{"compound": "CaMgSi", "system": "thin film exposing the (010) face, approximately 9 Å thick, with Pb on the outermost Mg sites", "method": "GGA-PBEsol", "density of states within about 0.2 eV of the Fermi energy [states/eV per atom]": 0.205}
{"compound": "Ga₃In₂N₅", "space_group": "R3m", "system": "Va_N⁰ (site 5 of 5), 30-atom simulation cell", "method": "r2SCAN+rVV10", "remark": "doubtful", "cell spin magnetic moment [μ_B]": 0.125, "largest local spin magnetic moment μ_spin [μ_B]": 0.011}
{"compound": "NbO", "space_group": "Pm3̄m", "system": "Va_O⁰, 24-atom simulation cell", "method": "GGA-PBEsol", "density of states within about 0.4 eV of the Fermi energy [states/eV per atom]": 0.403}
{"compound": "MoSi₄W(100) surface", "space_group": "C2/m", "system": "7.9-Å-thick slab", "method": "optB88-vdW", "remark": "doubtful: it includes the strain energy of another functional's geometry", "surface energy per unit area [J/m²]": 2.40}
{"compound": "NbO₄Y", "space_group": "P2/c", "method": "GGA-PBEsol", "electron effective mass [mₑ]": 1.81}
{"compound": "pyrite-type P₂Si", "space_group": "Pa3̄", "method": "SCAN", "density of states within about 0.4 eV of the Fermi energy [states/eV per atom]": 0.097}
{"compound": "rock-salt AgCl", "space_group": "Fm-3m", "system": "Se substituting for Cl, 1 in 16", "method": "GGA-PBE", "substitution energy [eV]": 1.16}
{"compound": "Mo₂Si₆W", "space_group": "C222", "method": "LDA (VWN)", "theoretical energy gap between occupied and unoccupied states [eV]": 0.000}
{"compound": "Ba₃Cs₄Na₅", "space_group": "Amm2", "method": "MACE-MPA-0 (machine-learned potential)", "remark": "doubtful: it relaxed to a cell whose proportions differ from the given one's by over 8%", "average volume per atom [Å^3/atom]": 68.7}
{"compound": "CoPd(112̄0) surface", "space_group": "P6̄m2", "system": "6.6-Å-thick slab", "method": "GGA-PBEsol", "average nearest-neighbor distance [Å]": 2.420, "distance between the top and bottom atomic planes of the slab [Å]": 5.434, "smallest interatomic separation [Å]": 2.290}
{"compound": "hexagonal GaTe", "system": "two-dimensional crystal, 3-layer", "method": "r2SCAN+D3(BJ)", "energy of cleavage [J/m²]": 0.25}
{"compound": "Au₄V(110) surface", "space_group": "I4/m", "system": "13.6-Å-thick slab", "method": "LDA", "workfunction [eV]": 5.11}
{"compound": "CoNiSi₂", "space_group": "Pmc2₁", "method": "GGA-PBE", "average volume per atom [Å^3/atom]": 12.0}
{"compound": "Sb2Te3", "system": "P substituting for Te (3-fold site) in a sheet, 8.33% P", "method": "GGA-PBE", "remark": "doubtful", "workfunction [eV]": 4.99}
{"compound": "GeP₃Si₂", "system": "two-dimensional crystal", "method": "GGA-PBEsol", "electron affinity χ [eV]": 4.11}
{"compound": "cubic Laves phase Co₂Ti", "system": "Zr_Ti, substituted fraction x = 1/8", "method": "GGA-PBEsol", "unit cell dimension a [Å]": 6.580, "average bond length at the dopant site (16 nearest neighbors) [Å]": 2.801, "relative variation of the volume per atom [%]": 1.548}